First-principles data

DFT-r2SCAN gives oxygen vacancy with incorporated nitrogen near the interface between amorphous SiO2 and the amorphous InGaZnO4 beneath it (3.3 Å into the a-InGaZnO4 from interface 1) (remark: one site in one model; a metastable level in HSE06; the glass itself may hold the carrier; the same calculation in HSE06 missed its lab check) a trap energy ET − EV for the 0/-1 transition, with respect to the a-InGaZnO4 valence band of 1.04 eV.